Computed values

At the r2SCAN ΔSCF on r2SCAN+rVV10 geometries level, an S atom (in C2H5S; bonded to C, and to La of the surface; accepting 4 H bonds from O) of reacted EtSH (split into C2H5S (on La) and H (on O)) on hydroxyl-terminated hexagonal La2O3(0001) with a surface OH density of 10.0 nm⁻² (coverage 0.83 per nm²) (remark: not checked against measurements; one of several forms of this termination; the surface is metastable, as it has a lower form; other products may be lower; a little less sure, as it converged slowly) shows a core-level S 2p3/2 binding-energy shift (relative to S bonded to H and C in gaseous EtSH) of -4.33 eV and a final-state (screening) part of the S 2p3/2 shift (relative to S bonded to H and C in gaseous EtSH) of -1.92 eV. At the RPBE ΔSCF on r2SCAN+rVV10 geometries level, an S atom (bonded to 3 Ru of the surface) of reacted COS (split into CO (on Ru) and S (on Ru)) on clean Ru(0001) (coverage 0.99 per nm²) (remark: not checked against measurements; other products may be lower) shows a core-level S 2p3/2 binding-energy shift (relative to S bonded to C in gaseous COS, after adding the adsorbate-free surface's work function) of -4.12 eV. At the PBEsol ΔSCF on r2SCAN+rVV10 geometries level, an S atom (bonded to C) of intact adsorbed COS on clean Ir(111) (coverage 0.98 per nm²) (remark: not checked against measurements; at best metastable, as a reacted form is lower) shows a core-level S 2p3/2 binding-energy shift (relative to S bonded to C in gaseous COS, after adding the adsorbate-free surface's work function) of -3.06 eV. At the r2SCAN ΔSCF on r2SCAN+rVV10 geometries level, an S atom (in C2H5S; bonded to C, and to N and Si of the surface) of reacted EtSH (split into C2H5S (on N and Si) and H (on Si)) on bare β-Si3N4(0001) (coverage 0.67 per nm²) (remark: not checked against measurements; the surface is metastable, as it has a lower form; other products may be lower) shows a core-level S 2p3/2 binding-energy shift (relative to S bonded to H and C in gaseous EtSH) of 1.37 eV, an initial-state part of the S 2p3/2 shift (relative to S bonded to H and C in gaseous EtSH) of 3.41 eV and a final-state (screening) part of the S 2p3/2 shift (relative to S bonded to H and C in gaseous EtSH) of -2.04 eV. At the RPBE ΔSCF on r2SCAN+rVV10 geometries level, an S atom (in C6H5S; bonded to C, and to 3 Mo of the surface) of reacted PhSH (split into C6H5S (on Mo) and H (on Mo)) on clean Mo(110) (coverage 0.89 per nm²) (remark: not checked against measurements; other products may be lower) shows a core-level S 2p3/2 binding-energy shift (relative to S bonded to H and C in gaseous PhSH, after adding the adsorbate-free surface's work function) of -2.06 eV. According to PBEsol ΔSCF on r2SCAN+rVV10 geometries, an S atom (in F3S; bonded to 3 F, and to Ni of the surface) of reacted SF6 (split into F3S (on Ni) and 3 × F (on Si)) on bare NiSi(010), in the setting Pnma, whose b is the shortest axis (coverage 0.89 per nm²) (remark: not checked against measurements; the thin slab distorts; the surface is metastable, as it has a lower form; other products may be lower) has a core-level S 2p3/2 binding-energy shift (relative to S bonded to 6 F in gaseous SF6, after adding the adsorbate-free surface's work function) of -7.49 eV. At the r2SCAN ΔSCF on r2SCAN+rVV10 geometries level, an S atom (bonded to H and C, and to 2 W of the surface) of intact adsorbed PhSH on clean W(110) (coverage 0.88 per nm²) (remark: not checked against measurements; at best metastable, as a reacted form is lower) shows a core-level S 2p3/2 binding-energy shift (relative to S bonded to H and C in gaseous PhSH, after adding the adsorbate-free surface's work function) of -0.28 eV, an initial-state part of the S 2p3/2 shift (relative to S bonded to H and C in gaseous PhSH, after adding the adsorbate-free surface's work function) of 2.80 eV and a final-state (screening) part of the S 2p3/2 shift (relative to S bonded to H and C in gaseous PhSH, after adding the adsorbate-free surface's work function) of -3.08 eV. According to r2SCAN ΔSCF on r2SCAN+rVV10 geometries, an S atom (in C2H5S; bonded to C, and to Zr of the surface; accepting 2 H bonds from O) of reacted EtSH (split into C2H5S (on Zr) and H (on O)) on hydroxylated m-ZrO2(-111) at a bridging OH coverage of 4.5 nm⁻² (coverage 0.75 per nm²) (remark: not checked against measurements; other products may be lower) has a core-level S 2p3/2 binding-energy shift (relative to S bonded to H and C in gaseous EtSH) of -3.16 eV, an initial-state part of the S 2p3/2 shift (relative to S bonded to H and C in gaseous EtSH) of -0.97 eV and a final-state (screening) part of the S 2p3/2 shift (relative to S bonded to H and C in gaseous EtSH) of -2.19 eV. At the r2SCAN ΔSCF on r2SCAN+rVV10 geometries level, an S atom (in ClOS; bonded to O and Cl) of reacted SOCl2 (split into ClOS (on Si) and Cl (on Ge)) on H-terminated Si0.5Ge0.5(100)-(2×1) (one H per dimer atom) (coverage 0.82 per nm²) (remark: not checked against measurements; one random arrangement of the alloy; other products may be lower; less sure, as electrons probably drifted into a level that the hole pulls down) shows a core-level S 2p3/2 binding-energy shift (relative to S bonded to O and 2 Cl in gaseous SOCl2) of -5.19 eV and a final-state (screening) part of the S 2p3/2 shift (relative to S bonded to O and 2 Cl in gaseous SOCl2) of -2.18 eV. At the HSE06 ΔSCF on r2SCAN+rVV10 geometries level, an S atom (bonded to 3 O and C) of intact adsorbed MeSO3H on amorphous Al2O3 with 7.2 OH per nm² (coverage 0.90 per nm²) (remark: not checked against measurements; one small patch, and a learned potential made the glass; the surface is metastable, as it has a lower form; at best metastable, as a reacted form is lower) shows a core-level S 2p3/2 binding-energy shift (relative to S bonded to 3 O and C in gaseous MeSO3H) of -0.50 eV. According to PBEsol ΔSCF on r2SCAN+rVV10 geometries, an S atom (bonded to H and C, and to 2 Rh of the surface) of intact adsorbed EtSH on clean Rh(111) (coverage 1.01 per nm²) (remark: not checked against measurements; at best metastable, as a reacted form is lower) has a core-level S 2p3/2 binding-energy shift (relative to S bonded to H and C in gaseous EtSH, after adding the adsorbate-free surface's work function) of 0.08 eV. At the PBEsol ΔSCF on r2SCAN+rVV10 geometries level, an S atom (in F4S, which has no bond to the surface; bonded to 4 F) of reacted SF6 (split into F4S (with no bond to the surface) and 2 × F (on Ti)) on TiN(111) with a mixed O/OH termination (O:OH = 2:1) filling all sites of the next N layer (coverage 1.08 per nm²) (remark: not checked against measurements; an idealized termination; other products may be lower; a charge-transfer final state, so the main line may lie higher) shows a core-level S 2p3/2 binding-energy shift (relative to S bonded to 6 F in gaseous SF6, after adding the adsorbate-free surface's work function) of -7.87 eV. According to PBEsol ΔSCF on r2SCAN+rVV10 geometries, an S atom (in C2H5S; bonded to C, and to Ga of the surface) of reacted EtSH (split into C2H5S (on Ga) and H (on N)) on clean (10-10)-oriented GaN surface (coverage 1.01 per nm²) (remark: not checked against measurements; other products may be lower) has a core-level S 2p3/2 binding-energy shift (relative to S bonded to H and C in gaseous EtSH) of -2.58 eV. According to HSE06 ΔSCF on r2SCAN+rVV10 geometries, an S atom (bonded to O and Si of the surface) of adsorbed atomic S on SiO2 (amorphous, 4.1 surface OH per nm²) (coverage 0.69 per nm²) (remark: not checked against measurements; one small patch, and a learned potential made the glass; the surface is metastable, as it has a lower form; a bond of the surface opens) has a core-level S 2p3/2 binding-energy shift (relative to S bonded to 2 H in gaseous H2S) of -0.23 eV. At the r2SCAN ΔSCF on r2SCAN+rVV10 geometries level, an S atom (in C4H4S; bonded to C, and to 2 Co of the surface) of reacted thiophene (rearranged) on clean Co(0001) (coverage 1.19 per nm²) (remark: not checked against measurements; other products may be lower) shows a core-level S 2p3/2 binding-energy shift (relative to S bonded to 2 C in gaseous thiophene, after adding the adsorbate-free surface's work function) of -2.62 eV, an initial-state part of the S 2p3/2 shift (relative to S bonded to 2 C in gaseous thiophene, after adding the adsorbate-free surface's work function) of 0.81 eV and a final-state (screening) part of the S 2p3/2 shift (relative to S bonded to 2 C in gaseous thiophene, after adding the adsorbate-free surface's work function) of -3.43 eV. At the RPBE ΔSCF on r2SCAN+rVV10 geometries level, an S atom (in C4H4S; bonded to C, and to 2 Ru and Al of the surface) of reacted thiophene (rearranged) on clean (110)-oriented RuAl surface (coverage 1.00 per nm²) (remark: not checked against measurements; other products may be lower) shows a core-level S 2p3/2 binding-energy shift (relative to S bonded to 2 C in gaseous thiophene, after adding the adsorbate-free surface's work function) of -2.71 eV. According to PBEsol ΔSCF on r2SCAN+rVV10 geometries, an S atom (bonded to H, and to 3 Cu of the surface) of intact adsorbed SH on clean Cu(111) (coverage 1.14 per nm²) (remark: not checked against measurements) has a core-level S 2p3/2 binding-energy shift (relative to S bonded to 2 H in gaseous H2S, after adding the adsorbate-free surface's work function) of -3.23 eV. At the r2SCAN ΔSCF on r2SCAN+rVV10 geometries level, an S atom (in CH4O2S, which has no bond to the surface; bonded to 2 O and C) of reacted MeSO3H (split into CH4O2S (with no bond to the surface) and O (on Si)) on Si(100)-(2×1), with one OH and one H on each dimer, and every OH on the same side of the row (coverage 0.85 per nm²) (remark: not checked against measurements; other products may be lower) shows a core-level S 2p3/2 binding-energy shift (relative to S bonded to 3 O and C in gaseous MeSO3H) of -4.12 eV, an initial-state part of the S 2p3/2 shift (relative to S bonded to 3 O and C in gaseous MeSO3H) of -2.53 eV and a final-state (screening) part of the S 2p3/2 shift (relative to S bonded to 3 O and C in gaseous MeSO3H) of -1.59 eV. At the PBEsol ΔSCF on r2SCAN+rVV10 geometries level, an S atom (bonded to H and C, and to Hf of the surface; accepting an H bond from N) of intact adsorbed EtSH on aminated m-HfO2(001) (3.8 μ-NH2 nm⁻², 3.8 μ-OH nm⁻²) (coverage 0.95 per nm²) (remark: not checked against measurements; the surface is metastable, as it has a lower form) shows a core-level S 2p3/2 binding-energy shift (relative to S bonded to H and C in gaseous EtSH) of -0.68 eV. At the RPBE ΔSCF on r2SCAN+rVV10 geometries level, an S atom (bonded to 2 H, and to Ti of the surface) of intact adsorbed H2S on bare C54-TiSi2(001) (coverage 0.64 per nm²) (remark: not checked against measurements; the thin slab distorts; the surface is metastable, as it has a lower form; at best metastable, as a reacted form is lower) shows a core-level S 2p3/2 binding-energy shift (relative to S bonded to 2 H in gaseous H2S, after adding the adsorbate-free surface's work function) of -2.31 eV. At the RPBE ΔSCF on r2SCAN+rVV10 geometries level, an S atom (bonded to 2 O, and to Co of the surface) of intact adsorbed SO2 on Si-terminated bare CoSi2(111) surface (outermost trilayer Si-Co-Si) (coverage 0.91 per nm²) (remark: not checked against measurements) shows a core-level S 2p3/2 binding-energy shift (relative to S bonded to 2 O in gaseous SO2, after adding the adsorbate-free surface's work function) of -4.52 eV. At the r2SCAN ΔSCF on r2SCAN+rVV10 geometries level, an S atom (bonded to 2 O, and to Ni of the surface) of intact adsorbed SO2 on clean (110)-oriented NiAl surface (coverage 1.08 per nm²) (remark: not checked against measurements) shows a core-level S 2p3/2 binding-energy shift (relative to S bonded to 2 O in gaseous SO2, after adding the adsorbate-free surface's work function) of -5.40 eV, an initial-state part of the S 2p3/2 shift (relative to S bonded to 2 O in gaseous SO2, after adding the adsorbate-free surface's work function) of -1.10 eV and a final-state (screening) part of the S 2p3/2 shift (relative to S bonded to 2 O in gaseous SO2, after adding the adsorbate-free surface's work function) of -4.30 eV. According to HSE06 ΔSCF on r2SCAN+rVV10 geometries, an S atom (in C2H5S, which has no bond to the surface; bonded to C) of the adsorbed product of the step OH* + EtSH → SEt* + H2O on hydroxylated MgO(111), with 13.1 bridging OH per nm² (coverage 1.09 per nm²) (remark: not checked against measurements; the product may have lower forms) has a core-level S 2p3/2 binding-energy shift (relative to S bonded to H and C in gaseous EtSH) of -5.18 eV.